Calculated properties

At the MACE-MPA-0 (machine-learned potential) level, K₆OSe₂ in P3̄m1 shows a ΔE_f of -1.07 eV atom⁻¹.
At the RPA@r2SCAN level, CsAgCdS2 in I-4m2 shows a ΔE_f of -0.88 eV atom⁻¹.
At the DFT-LDA level, Sc2Fe9Ga in P4/mmm (remark: doubtful: it includes the strain energy of another functional's geometry) shows a ΔE_f of 0.02 eV atom⁻¹.
At the MACE-MPA-0 (machine-learned potential) level, NiCo2Sn2 in Pmma shows a ΔE_f of -0.10 eV atom⁻¹.
According to DFT (PBEsol), RbKCsP in P63mc has a ΔE_f of -0.16 eV atom⁻¹.
At the MACE-MPA-0 (machine-learned potential) level, HfRhGa in P-62m shows a ΔE_f of -0.85 eV atom⁻¹.
At the MACE-MPA-0 (machine-learned potential) level, CuNbSe3 in C2/m shows a ΔE_f of -0.39 eV atom⁻¹.
At the hybrid DFT (HSE06) level, CdPb3Zn4Se8 in P3m1 shows a ΔE_f of -0.64 eV atom⁻¹.
According to BEEF-vdW, Pb₂OPo in P4/nmm has a ΔE_f of -0.64 eV atom⁻¹.
At the DFT (r2SCAN) level, VNi₂ in I4/mmm shows a ΔE_f of -0.20 eV atom⁻¹.
At the DFT (PBEsol) level, Mn₄Al in I4/m shows a ΔE_f of -0.12 eV atom⁻¹.
According to DFT (PBEsol), Mn3GaVSe8 in R3m (remark: doubtful) has a ΔE_f of -0.54 eV atom⁻¹.
At the RPA@r2SCAN level, SrMgNi₂Si₂ in P3̄m1 shows a ΔE_f of -0.44 eV atom⁻¹.
At the MS-PBEl level, Ge9Si2C in P3m1 shows a ΔE_f of 0.25 eV atom⁻¹.
At the DFT (PBEsol) level, TlSeS in P2₁/c shows a ΔE_f of -0.04 eV atom⁻¹.
According to DFT (r2SCAN), Sr2IrNi in R3m has a ΔE_f of -0.23 eV atom⁻¹.
According to hybrid DFT (HSE06), Ag7Cd in Fm-3m has a ΔE_f of -0.04 eV atom⁻¹.
According to hybrid DFT (HSE06), Ti₃SbO₂ in P3̄m1 has a ΔE_f of -1.56 eV atom⁻¹.
According to r2SCAN+rVV10, OsS₂Br₁₂ in C2/m has a ΔE_f of -0.35 eV atom⁻¹.
According to DFT (r2SCAN), MgPbMo2O8 in I-4 has a ΔE_f of -2.18 eV atom⁻¹.
At the hybrid DFT (HSE06) level, KScTe₂ in P6₃/mmc shows a ΔE_f of -1.46 eV atom⁻¹.
According to DFT (PBEsol), CrPt in P4/mmm has a ΔE_f of -0.22 eV atom⁻¹.
At the HSE06+D3(BJ) level, La2SbBr2 in P-3m1 (remark: doubtful: it includes the strain energy of another functional's geometry) shows a ΔE_f of -1.95 eV atom⁻¹.
According to DFT-LDA, Ru₆CoCu in Pm3̄ (remark: doubtful: it includes the strain energy of another functional's geometry) has a ΔE_f of 0.47 eV atom⁻¹.